{"formula": "titanium nitride", "sg": "#225", "case": "open step (edge ∥ [112̄]) on the (111) surface (Ti termination), unreconstructed, one layer high, from the vicinal (153) surface with terraces 4.5 Å wide, lowest-energy edge termination in PBEsol at midway chemical potentials, whose least coordinated atom is Ti with 3 neighbours, with 1 more N atom per period than the crystal and its terraces would have", "xc": "LDA on rescaled PBEsol geometries", "remark": "the same calculation in r2SCAN+rVV10 missed its lab check; the unreconstructed terrace may be unstable against steps", "E_step per period (μ halfway between the pure-element limits) [meV]": -864, "formation energy per unit length of step edge (chemical potentials centered between the pure-element bounds) [meV/Å]": -168.7, "step energy per repeat unit under Ti-rich conditions (Δμ_Ti = 0 relative to elemental Ti) [meV]": 1314, "step energy per repeat unit under N-rich conditions (Δμ_N = 0 relative to elemental N) [meV]": -3042}
{"formula": "reaction Al(CH₃CH(CH₂)CH₃)2(EtCp)* → Al(CH₃CH(CH₂)CH₃)2* + (EtCp)* on Al-terminated NiAl(100)", "xc": "harmonic transition-state theory on r2SCAN+rVV10//rev-vdW-DF2", "remark": "the same calculation in rev-vdW-DF2 missed its lab check on barriers; the path may not begin at the reactant's pose; further bonds break past the saddle", "log10 of the reverse rate coefficient in s⁻¹ per surface site at 300 °C, for unit coverages of the reacting species": -2.1, "common logarithm of the reaction probability per molecule striking the surface from the gas at 300 °C": 0.0}
{"formula": "rock salt GaN with Mg on 25% of the cation sites and W on 8.33% of the cation sites", "case": "stress-free, one quasi-random Ga32Mg12W4N48 cell", "xc": "GGA-PBEsol", "remark": "the same calculation in r2SCAN+rVV10 missed its lab check", "E − E_wz [meV per formula unit]": 365.6}
{"formula": "inverse spinel zinc orthostannate", "sg": "#91", "case": "Na substituting for Sn (Na_Sn)", "xc": "HSE", "remark": "this charge state isn't settled", "d_NN(Na–O) at q = -3 [Å]": 2.23, "Na off-site displacement, q = -3 [Å]": 0.05}
{"formula": "diffusion of the pair of substitutional Al and a vacancy on Hf sites along the (100) twin boundary in monoclinic HfO2", "case": "charge -5", "xc": "HSE", "remark": "the same calculation in r2SCAN missed its lab check; no finite-size charge correction", "diffusion barrier along [010] [eV]": 3.58, "diffusion barrier along [001] [eV]": 3.16, "minimum migration barrier over directions, relative to the bulk value [eV]": -0.12}
{"formula": "4H-silicon carbide", "case": "Al substituting for C (Al_C), on the quasi-cubic site of C, net spin 2 μB at charge +3 and 1 μB at charge +2", "xc": "r²SCAN", "remark": "the spin is unsure; the same atoms are lower as another defect; from an extrapolated curve; such barriers missed their lab check, and real ones can be far lower", "classical electron-capture energy barrier from the crossing of the configuration-coordinate curves, initial charge +3 [eV]": 1.95}
{"formula": "amorphous In-Ga-Zn oxide (In:Ga:Zn = 3:1:1)", "case": "O atom (bonded to 2 In and 1 Ga at 1.83 to 2.08 Å), defect-free, quenched sample 5", "xc": "r²SCAN", "remark": "such values missed their lab check; a learned potential made the glass", "nuclear quadrupole coupling constant C_Q of ¹⁷O [MHz]": 5.33, "EFG asymmetry parameter η": 0.50}
{"formula": "the gas-phase dissociative electron attachment e⁻ + TiCl3(OEt) → TiCl3 + OEt⁻", "xc": "CCSD(T)//ωB97X-D3(BJ)", "remark": "not checked against measurements; some of this molecule's thresholds have a large triples correction", "thermochemical threshold at 0 K [eV]": 2.70}